Computed values

crystal, system, theory, remark, result
the gas-phase reaction Hf(CH3O)(MeCp)2(CH3) + cyclo[NHSiH2NHSiH2] → Hf(NHSiH2NHSiH2(cyclo[C(CH3)CHCHCHCH]))(CH3O)(MeCp)(CH3), second reactant: a molecular model of a silazane ring of two Si; surface modeled: silicon nitride, ωB97X-D3(BJ), -, reacting Hf-C bond length in reactant 1 2.50 angstrom; first-reactant Mayer bond order for the Hf–C bond that undergoes reaction 1.63; Hirshfeld charge of Hf in the first reactant 0.56 e
transition state of the gas-phase reaction Hf(CH3)2Cp2 + Si(OH)3(Si(OH)3) → Hf(Si(OH)3)(CH3)Cp2 + Si(OH)3(CH3), "singlet path, step 2 of 2; second reactant: a molecular model of an oxygen vacancy, which is an Si-Si bond; surface modeled: silica", ωB97X-D3(BJ), "another of the model's groups binds in the highest saddle, which may lie too low", length of the Hf–C bond that is cleaved in the reaction 4.73 angstrom; MBO(Hf–C) for the bond broken during the reaction 0.00; internuclear distance R(Si-Si) of the bond that undergoes scission 2.58 angstrom; Mayer bond order of the silicon–silicon bond that breaks during the reaction 0.65; r_Hf–Si (bond formed during the reaction) 3.46 angstrom; Hf-Si MBO (bond formed on reaction) 0.31